crystal & symmetry & case & functional & remark & result \\
\hline
a free-standing (101) film of 6 cation layers cut from anatase (I41/amd) TiO2 & - & 2×1 cell, bare, doped with 2 Ga for Ti and 1 O vacancy per 39 Å² cell, dopants in the second cation layer & one-shot HSE06 on r2SCAN+rVV10 orbitals and geometries & not checked against measurements; one-shot gaps come out too wide in this compound; the k-mesh can miss a band edge & dopant-side electron affinity 4.10 eV; electron affinity (EA) at the face farther from the dopants 4.19 eV; calculated electronic band gap (counting any surface states) 4.23 eV \\
HfO2 & Pca21 & Al on Hf's site next to interstitial H, charge +1, spin 1/2, about C1 symmetry, nucleus: Hf with 7 O at 2.05 to 2.26 Å, 2.13 Å from the atom with the most spin & PBEsol on HSE06 geometries & a lower, rearranged state exists; the electron may be partly the host's own & Voronoi atomic spin population ρ -0.006 electrons \\
Si(100)-(2×1):H with one H per dimer Si atom & - & one impact of a neutral 50 eV Ar atom, incident at 55° from the normal, on a line that passes 1.74 Å from H 1.4 Å above the top and 0.54 Å from H 1.4 Å above the top, slab at 0 K, depths below the host's highest atom, negative above it & r2SCAN molecular dynamics & one trajectory, not a mean & E$_{kin}$ of the projectile at 175.2 fs 18.27 eV \\
alpha-beryllium oxide & - & B$_{Be}$–Li$_{Be}$ complex, in its lowest form at each charge & HSEsol & not checked against measurements & ε(+/0) − E$_{v}$ 0.26 eV; pressure coefficient of ε(+1/0) − E$_{V}$ -6 meV/GPa; d[E$_{C}$ − ε(+1/0)]/dP 56 meV/GPa \\
an extra O atom in amorphous Ni50Zr50 & - & in one cell, at the highest saddle of the easiest endless path, with nearby atoms Ni 1.92, Zr 2.06, Zr 2.10, Zr 2.17 Å away, without zero-point energy & PBEsol on rescaled r2SCAN geometries & not checked against measurements; a site's energy may be too low, if the glass itself settled; a most stable site has a host atom moved to another place, and a lower one may have been missed; for H in metallic glasses such barriers are mostly above the measured ones; a learned potential made the glass & activation energy for diffusion 1.88 eV \\
platinum dialuminide & Fm$\bar{3}$m & Hf$_{Pt}$ & DFT-r2SCAN & - & net Bader charge of hafnium 0.54 e; μ(Hf) 0 μ_B; Ω$_{rel}$ 10.1 Å³; shortest hafnium-aluminum distance 2.79 Å; shortest hafnium-platinum distance 3.43 Å \\
monolayer-H-terminated 4H-SiC(000$\bar{1}$), one H per surface C atom, after adsorbing 2.0 H per nm² & - & 0.98 nm² cell & r2SCAN+rVV10 & a rebuilt layer, which a real surface needn't reach; on the hexagonally stacked one of this polytype's two terraces & pre-modification mean Bader charge of surface C that becomes bonded to 1 added H -2.89 e; mean net atomic charge (Bader) after modification, surface C with 1 added H neighbours -2.17 e; ⟨d(C–Si)⟩ of the intact back bonds before modification for surface C bonded to 1 of the added H atoms 1.884 Å; mean d(C–Si) of intact back bonds, post-modification, surface C with 1 added H 1.866 Å \\
substrate-free ZrO$_{2}$ film 6 cation layers thick, cut parallel to the (101) plane of the tetragonal P42/nmc crystal & - & indexed on a 3.6 × 3.6 × 5.2 Å cell, bare, doped with 1 Al for Zr and 1 F for O per 45 Å² cell, dopants in the second cation layer & r2SCAN+rVV10 & not checked against measurements & mean effective coordination number (ECoN) of Al 4.1; average nearest-neighbor bond length of Al 1.815 Å; mean Al Bader charge 2.51 e; average number of cations coordinated to F 3; average nearest-neighbor bond length of F 2.250 Å; mean F Bader charge -0.87 e \\
Ir3/Al(111) & - & lowest form found, including any reaction with the surface & r2SCAN+rVV10 & this method missed its lab check; it reacts with the surface, and a lower structure may well be missing & average adatom–adatom binding energy per atom of the cluster, isolated-adatom reference (positive = attractive) 0.58 eV \\
α-Al$_{2}$O$_{3}$(0001) hydroxylated to 15.3 bridging OH/nm² & - & reaction O-H* + Al(acac)3 → O-Al(acac)2* + Hacac (first ligand exchange), 1.37 nm² cell & HSE06-D3(BJ)//r2SCAN+rVV10 & other bonds change too & calculated electronic gap of the thin slab model with its surface states following the reaction and release of any volatile product 4.29 eV; energy of the slab's highest occupied state with respect to vacuum after reaction and desorption of any gaseous byproduct -5.99 eV; E$_{LUMO}$ − E$_{vac}$ of the slab after reaction, with any gaseous byproduct removed -1.70 eV \\
HZO & Pc & Al$_{Zr}$–W$_{Hf}$ complex, polar orthorhombic phase, Hf and Zr in alternate (001) planes, charge +2, spin 1/2, about C1 symmetry, nucleus: Zr with 7 O at 2.06 to 2.30 Å, 3.64 Å from the atom with the most spin & PBEsol on HSE06 geometries & the isotropic part is numerically unsure by about 3 MHz; the isotropic part lacks core polarization & isotropic hyperfine parameter a for zirconium-91 5.30 MHz \\
amorphous InZnO_x (In/Zn = 1/5) & - & O atom (of a hydroxyl; neighbours Zn at 1.97 Å (which has 4 O), Zn at 2.01 Å (4 O), Zn at 2.06 Å (4 O); H at 1.006 Å; 1.01 Å from the defect) at interstitial H (charge +1; as a hydroxyl; nearest metals Zn at 2.2 Å, Zn at 2.3 Å, Zn at 2.4 Å, Zn at 2.5 Å and Zn at 2.6 Å), 1 eV broadening, energy scale calibrated to ZnO's measured peak & LAK with a full core hole on r2SCAN geometries & not checked against measurements; a learned potential made the glass & σ$_{abs}$ at the only O K-edge peak 1.38 Mb \\
amorphous GaZnO_x (Ga/Zn = 1/1) & - & O atom (bonded to 1 Ga and 3 Zn; 2.82 Å from the defect) at an O vacancy holding two H (charge 0; as two H on metals; the missing O was bonded to 2 Ga and 1 Zn; nearest metals Ga at 1.8 Å, Zn at 2.0 Å, Zn at 3.0 Å, Zn at 3.1 Å and Ga at 3.2 Å) & HSE06 on r2SCAN geometries & such values missed their lab check; a learned potential made the glass; includes a lasting rearrangement of the glass & ¹⁷O quadrupolar coupling constant C_Q -2.96 MHz \\
added nitrogen atom in amorphous Ti$_{35}$Si$_{22}$N$_{43}$ & - & in one cell, at the highest saddle of the easiest endless path, with nearby atoms Si 1.71, Ti 1.92, Ti 2.15 Å away, without zero-point energy & PBEsol on rescaled r2SCAN geometries & not checked against measurements; exchange with the host's own atoms wasn't searched, and may be easier; for H in metallic glasses such barriers are mostly above the measured ones; a learned potential made the glass & per-atom permeation barrier relative to gaseous N$_{2}$ 0.96 eV \\
Ru substituting for Ni at the Σ9 (221)[1-10] symmetric tilt grain boundary in CsCl-type NiAl & - & 1.35 solute atoms per nm² & DFT-PBEsol & not checked against measurements; a lower structure may exist; the solute's site lies off the boundary plane & segregation energy relative to the equivalent site in bulk NiAl (negative if bound), most stable site 0.07 eV \\
an N dangling bond (backed by two Si) with added Cl near the interface of nitrided SiO2 on Si(001) & - & 2.0 Å into the amorphous SiO2 from interface 2 & DFT-HSE06 & one site in one model; the site was built around H, so may be tight; a lower structure may be missing; not checked against measurements & passivation reaction energy ΔE$_{r}$ (products minus reactants, Cl$_{2}$ molecules as the atom reservoir, E$_{F}$ at mid-gap of Si) 0.69 eV; ΔE$_{pass}$ (from HCl, 1/2 H$_{2}$ released, E$_{F}$ at Si midgap, negative if exothermic) 1.67 eV \\